ZnSnSbP in Cc, conduction-band electrons / HSE06+SOC / maximum power factor divided by relaxation time at 300 K 16 ×10¹⁰ W/(m K² s) / maximum power factor divided by relaxation time at 600 K 53 ×10¹⁰ W/(m K² s) / maximum power factor divided by relaxation time at 900 K 96 ×10¹⁰ W/(m K² s)
AgZnGaTe3 in Cm, holes / r2SCAN+SOC (remark: The undoped crystal's own electrons and holes change the coefficient by 10 μV/K or more up to 10¹⁸ per cm³ at 600 K and up to 10¹⁹ at 900 K, and the second set's often at heavier doping and lower temperature too. Those values, of which some even have their sign reversed, hang on the gap, and on giving electrons and holes the same relaxation time. r2SCAN usually makes a gap too narrow. HSE06 gives these bands a gap of 0.83 eV) / thermoelectric power at 600 K and a carrier density of 1e+18 cm⁻³ 418 μV/K / thermoelectric power at 600 K and a carrier density of 1e+19 cm⁻³ 361 μV/K / thermoelectric power at 600 K and a carrier density of 1e+20 cm⁻³ 185 μV/K / thermoelectric power at 600 K and a carrier density of 1e+21 cm⁻³ 50 μV/K
Ba2GaSbO in P21/m, at 600 K / r2SCAN+rVV10 / median heat-carrier MFP 14 nm / median group velocity of heat-carrying phonons 1.8 km/s / median relaxation time of heat-carrying phonons 6.6 ps
Te3Se4 in C2/m / r2SCAN+SOC (remark: The undoped crystal's own electrons and holes change the coefficient by 10 μV/K or more up to 10²¹ per cm³ at 300 K, up to 10²¹ at 600 K and up to 10²¹ at 900 K, and the second set's often at heavier doping and lower temperature too. Those values, of which some even have their sign reversed, hang on the overlap, and on giving electrons and holes the same relaxation time. r2SCAN can close a real gap. HSE06 gives these bands no gap) / zero-doping Seebeck coefficient at 300 K in the third most conductive principal direction -6 μV/K / zero-doping Seebeck coefficient at 600 K in the third most conductive principal direction -11 μV/K / zero-doping Seebeck coefficient at 900 K in the third most conductive principal direction -12 μV/K
CaSb2F12 in P-1 / r2SCAN+rVV10 and r2SCAN / electron Fröhlich parameter α_e 4.97 / polaronic binding energy of a conduction electron 215 meV / polaronic electron mass 3.3 mₑ / average ħω_LO 40 meV
orthorhombic Bi2S3, at 300 K / r2SCAN+rVV10 / median heat-carrier MFP 15 nm / median group velocity of heat-carrying phonons 1.5 km/s / median relaxation time of heat-carrying phonons 10 ps
La4N2S3 in C2/c / r2SCAN / √⟨u_a²⟩ of La at 298 K 0.080 Å / RMS atomic displacement (La, b axis, 298 K) 0.078 Å / root mean square atomic displacement (La, ∥ c, 298 K) 0.092 Å / √⟨u_a²⟩ of N at 298 K 0.088 Å / RMS atomic displacement (N, b axis, 298 K) 0.086 Å / root mean square atomic displacement (N, ∥ c, 298 K) 0.095 Å
La2Ru3Ge5 in Ibam / r2SCAN+SOC (remark: The undoped crystal's own electrons and holes change the coefficient by 10 μV/K or more up to 10²¹ per cm³ at 300 K, up to 10²¹ at 600 K and up to 10²¹ at 900 K, and the second set's often at heavier doping and lower temperature too. Those values hang on the overlap, and on giving electrons and holes the same relaxation time. HSE06 gives these bands no gap) / intrinsic carrier density at 300 K 2.3e+20 cm⁻³ / intrinsic carrier density at 600 K 4.5e+20 cm⁻³ / intrinsic carrier density at 900 K 8e+20 cm⁻³